When Ag substituting for In in trigonal Sr2AuIn6 (P-3m1, #164) (1/36 substitution) is calculated with r2SCAN meta-GGA (remark: doubtful: the k-mesh, or the interpolation on it, may be too coarse), the substitution energy is 0.41 eV.
We ran r2SCAN+D3(BJ) on P substituting for S (site 4 of 5) in triclinic W3MoS5Te3 (P1, #1) (1/10 substitution) and found that its substitution energy is 1.64 eV.
When Si substituting for Sb in orthorhombic InAlPSb (Pmc21, #26) (1/8 substitution) is calculated with HSE06 hybrid DFT (remark: doubtful), the substitution energy is 1.22 eV.
When Fe substituting for Ni (site 1 of 2) in hexagonal Ni6CuGe (P-6m2, #187) (1/18 substitution) is calculated with MS-PBEl (remark: doubtful: it includes the strain energy of another functional's geometry), the substitution energy is -0.09 eV.
When Cd substituting for Sb (site 2 of 2) in hexagonal CaSb (P-62m, #189) (1/18 substitution) is calculated with rMS-RPBEl (remark: doubtful: it includes the strain energy of another functional's geometry), the substitution energy is 0.94 eV.
We ran r2SCAN meta-GGA on S substituting for Se (next to 2 Nb and 1 Rh) in RhNbSe2Te2 (Pm) (1 in 8) (remark: doubtful: it includes the strain energy of another functional's geometry) and found that its substitution energy is -0.31 eV.
We ran DFT (PBEsol) on Se substituting for P (4-fold site) in Na3Ca3AlP4 (P63mc) (1 in 16) and found that its substitution energy is -0.37 eV.
We ran r2SCAN+SOC on Te substituting for Se in tetragonal Y5SnSe4 (I4/m, #87) (1/12 substitution) (remark: doubtful: it includes the strain energy of another functional's geometry) and found that its substitution energy is 1.04 eV.
We ran vdW-DF on Si substituting for Bi in cubic K3Bi (1/8 substitution) (remark: doubtful: it includes the strain energy of another functional's geometry) and found that its substitution energy is 2.63 eV.
When Ti substituting for Mn in Cu3Au-type MnNi3 (1/8 substitution) is calculated with DFT (PBEsol), the substitution energy is -1.56 eV.
When C substituting for N (site 1 of 3) in monoclinic YSc3In2N6 (C2, #5) (1/18 substitution) is calculated with DFT (PBEsol), the substitution energy is 3.65 eV.
When Cu substituting for Se (site 1 of 3) in HfSe3 (P21/m) (1 in 24) is calculated with r2SCAN meta-GGA (remark: doubtful: it includes the strain energy of another functional's geometry), the substitution energy is 0.62 eV.
When Cl substituting for S in BaCu3S3 (R-3) (1 in 12) is calculated with r2SCAN meta-GGA, the substitution energy is -0.99 eV.
We ran DFT (PBEsol) on Zn substituting for Ga in trigonal Sc3GaCN (P-3m1, #164) (1/6 substitution) and found that its substitution energy is 0.72 eV.
We ran r2SCAN meta-GGA on Ni substituting for Al in cubic Laves phase YbAl2 (1/16 substitution) and found that its substitution energy is -0.02 eV.
We ran HSE06 hybrid DFT on S substituting for As (next to 4 Ga) in orthorhombic InGa2P2As (Pmm2, #25) (1/4 substitution) (remark: doubtful: it includes the strain energy of another functional's geometry) and found that its substitution energy is 0.82 eV.
When Ir substituting for Ge in trigonal Ge2As2Te5 (P-3m1, #164) (1/8 substitution) is calculated with r2SCAN+rVV10, the substitution energy is 0.32 eV.
When Ti substituting for Sc (next to 1 Pd, 4 Rh and 3 Zn) in Sc4Rh2PdZn (R-3m) (1 in 16) is calculated with r2SCAN meta-GGA, the substitution energy is 0.62 eV.
We ran DFT (PBEsol) on Ta substituting for Ti in monoclinic TiAl7 (P2/m, #10) (1/4 substitution) and found that its substitution energy is 0.42 eV.
We ran r2SCAN meta-GGA on Sb substituting for Si in Heusler MnCo2Si (Fm-3m) (1 in 8) and found that its substitution energy is 1.75 eV.
We ran DFT (PBEsol) on Pd substituting for Ru in tetragonal RuAl2 (I4/mmm, #139) (1/16 substitution) and found that its substitution energy is 0.44 eV.
We ran PET-MAD-S 1.6 (machine-learned potential) on Si substituting for As (site 1 of 2) in tetragonal Ca8As5P (I-4, #82) (1/10 substitution) and found that its substitution energy is 2.25 eV.
We ran r2SCAN meta-GGA on Li substituting for Pd in rhombohedral Ba8Pd3Cu (R-3m, #166) (1/6 substitution) and found that its substitution energy is 2.08 eV.
When Pb substituting for Zr (site 3 of 4) in tetragonal HfZr4CN4 (I4mm, #107) (1/20 substitution) is calculated with r2SCAN+SOC, the substitution energy is 7.24 eV.
We ran GAM on Nb substituting for Zr in tetragonal ZrWO4 (I41/amd, #141) (1/4 substitution) and found that its substitution energy is 3.20 eV.
When Mn substituting for Ga (3-fold site) in tetragonal FeGa3 (P42/mnm, #136) (1/24 substitution) is calculated with DFT-LDA (remark: doubtful: it includes the strain energy of another functional's geometry), the substitution energy is 2.37 eV.
When Pd substituting for Nb in CrB-type NbB (Cmcm) (1 in 14) is calculated with HSE06 hybrid DFT, the substitution energy is 2.77 eV.
When Sb substituting for Pt (site 1 of 2) in trigonal TiPt3Te8 (P-3m1, #164) (1/12 substitution) is calculated with r2SCAN meta-GGA (remark: doubtful: it includes the strain energy of another functional's geometry), the substitution energy is 1.47 eV.
When In substituting for Zn in monoclinic ZnTiNb2O8 (P2, #3) (1/4 substitution) is calculated with DFT (PBEsol), the substitution energy is 0.52 eV.
We ran r2SCAN+rVV10 on Cl substituting for O in a sheet of NiO2 (1/24 substitution) and found that its substitution energy is 0.95 eV.
We ran DFT (PBEsol) on As substituting for Ge (site 2 of 3) in tetragonal Y2CuNi3Ge4 (P-4m2, #115) (1/12 substitution) and found that its substitution energy is 0.00 eV.
When Sc substituting for La in A-La2O3 (1/18 substitution) is calculated with r2SCAN meta-GGA (remark: doubtful), the substitution energy is 0.31 eV.